{"compound": "LaYNi4As4", "space_group": "P4/mmm", "method": "DFT-r2SCAN", "median-to-maximum ratio of the plasma frequencies along the three principal axes": 0.94, "planar-surface αs [%]": 45, "T_vis (daylight, 10 nm thick film) [%]": 37, "localized surface plasmon resonance quality factor −ε1/ε2 at 633 nm": 0.09, "reflectance R at λ = 633 nm [%]": 53, "reflectance difference between polarizations at 633 nm [points]": 21}
{"compound": "Ag4Co3IrO8", "space_group": "R-3m, rhombohedral", "method": "r²SCAN+U", "formation energy [eV atom⁻¹]": -0.84}
{"compound": "KNa3InGa3BiSb15 (103) surface", "space_group": "Pm, monoclinic", "method": "r²SCAN+rVV10", "remark": "may be polar", "surface energy σ [J m-2]": 0.56}
{"compound": "HfTaN", "space_group": "P4/nmm, tetragonal", "method": "DFT-PBEsol", "modulus of rigidity [GPa]": 105, "Young modulus [GPa]": 275}
{"compound": "Ti3W2O12", "space_group": "Pbcn, orthorhombic", "method": "DFT-r2SCAN", "modulus of rigidity [GPa]": 32, "Young modulus [GPa]": 81}
{"compound": "Au3TaTe4", "space_group": "P-43m, cubic", "system": "temperature: 600, bands: hse06, carriers: holes, doping: 19", "method": "phonons at Γ and the response to a field (r²SCAN+rVV10)", "static dielectric constant used in AMSET": 10.5, "effective polar phonon energy [meV]": 9}
{"compound": "PbBiAuS3", "space_group": "R3m, rhombohedral", "method": "rev-vdW-DF2", "volume per atom [Å³/atom]": 28.1}
{"compound": "Bi3Mg2Sb3O14", "space_group": "P1", "method": "DFT-r2SCAN", "volume per atom [Å³/atom]": 13.0}
{"compound": "V2O5", "space_group": "P4/n, tetragonal", "system": "temperature: 900, bands: hse06, carriers: electrons, doping: 19", "method": "strained cells' levels (r²SCAN, without spin-orbit coupling)", "electron DP constant [eV]": 1.4}
{"compound": "Zr2TiB6", "space_group": "P6/mmm, hexagonal", "method": "DFT-r2SCAN", "modulus of rigidity [GPa]": 244, "Young modulus [GPa]": 550}
{"compound": "CrN2H2", "space_group": "P6_3/mmc, hexagonal", "method": "r²SCAN+rVV10", "formation energy [eV atom⁻¹]": -0.43}
{"compound": "WRe2C", "space_group": "P-6m2, hexagonal", "method": "DFT-r2SCAN", "formation energy [eV atom⁻¹]": 0.12}